First-principles data

| crystal | space group | system | method | remark | surface energy [J/m²] | experiment |
|---|---|---|---|---|---|---|
| wurtzite BP | P63mc | (10-10) surface, 11.0 Å film | DFT-LDA | doubtful: it includes the strain energy of another functional's geometry | 1.8 | - |
| (100)-oriented LaAuAl$_3$ surface | I4mm | 4.4-Å-thick slab | vdW-DF-cx | doubtful: it includes the strain energy of another functional's geometry | 1.5 | - |
| (11$\bar{2}$0)-oriented InGaPSb surface | P3m1 | 4.3-Å-thick slab | DFT (PBE) | - | 0.2 | - |
| SiC3 | R3m | (11-20) surface, 7.1 Å film | PBE+D3(BJ) | doubtful: it includes the strain energy of another functional's geometry | 2.6 | - |
| Hg2ZnS2Se | P3m1 | (11-20) surface, 6.2 Å film | DFT (PBE) | - | 0.2 | - |
| (101)-oriented epsilon-titanium dihydride surface | - | 12.6-Å-thick slab | DFT (PBE) | doubtful: it includes the strain energy of another functional's geometry | 1.2 | - |
| MgPbO2 | P4/nmm | (100) surface, 9.6 Å film | vdW-DF-cx | doubtful: it includes the strain energy of another functional's geometry | 0.9 | - |
| (10$\bar{1}$0)-oriented wurtzite indium(III) phosphide surface | - | 14.4-Å-thick slab | PBE+rVV10L | doubtful: it includes the strain energy of another functional's geometry | 0.6 | InP (F-43m): surface energy = 0.86 J/m² ((110) face, fracture surface energy) |
| SnHfO4 | I41md | (110) surface, 7.3 Å film | PET-OMat-S (machine-learned potential) | - | 1.2 | - |
| bcc Fe | Im-3m | (001) surface, 7.0 Å film | AM05 | doubtful: it includes the strain energy of another functional's geometry | 3.2 | Fe (bcc, Im-3m): mean surface energy = 2.1 J/m² |
| MgGeN2 | P3m1 | (11-20) surface, 4.9 Å film | PBE+D3(BJ) | doubtful: it includes the strain energy of another functional's geometry | 1.6 | - |
| SrCdSbF | P4/nmm | (100) surface, 4.4 Å film | RPBE | - | 0.4 | - |